Simulation summary

[transition-state theory on r2SCAN+rVV10] amorphous HfO2 bearing 6.7 fluorine atoms per square nanometer, reaction Ru(EtCp)2 → Ru(EtCp)* + EtCp* (Ru(EtCp)2 = bis(ethylcyclopentadienyl)ruthenium) at a full inhibitor layer of aniline (bound by aniline → aniline*; 3.3 per nm²), lateral cell area 1.19 nm², under 10 Pa of gas (remark: not checked against measurements; from a constrained structure, not a true saddle; one patch of a glass that a learned potential made; the slab has a lower form; with estimated vibrations): log10 of the prefactor of the reaction from the adsorbed state in s⁻¹ (250 °C) = 13.3, log10 of the rate constant of the reaction from the adsorbed state in s⁻¹ (250 °C) = -31.1
[transition-state theory on rev-vdW-DF2//r2SCAN+rVV10] pristine TiN(100), reaction [C6H6N]* + Mo(CO)6 → [C6H6N]Mo(CO)5* + CO at a full inhibitor layer of aniline (bound by aniline → C6H6N* + ½ H2; 4.5 per nm²), less one molecule per cell,, lateral cell area 1.78 nm², under 10 Pa of gas (remark: not checked against measurements; its electronic state is in doubt; with estimated vibrations): log10 of the net rate per site in s⁻¹, ignoring competing reactions (150 °C) = -17.3, log10 of the net rate per site in s⁻¹, ignoring competing reactions (250 °C) = -14.5, log10 of the net rate per site in s⁻¹, ignoring competing reactions (350 °C) = -12.6